Formula; Space group; System; Method; Result
ordered W0.75Mo0.25Se2; Imm2; -0.8% isotropic strain within the (010) plane; PBE+D3(BJ); "lattice parameter a 3.254 Å; b 25.62 Å; cell parameter along the c axis 5.637 Å; ρ_calc 9.039 g cm⁻³; mean nearest-neighbour (NN) spacing 2.529 Å; minimum first-shell distance around W 2.525 Å"
ordered Sn0.5Ge0.5C; Cm; -0.5% isotropic strain within the (001) plane; PET-MAD-S 1.6 (machine-learned potential); mean atomic volume 14 Å³ per atom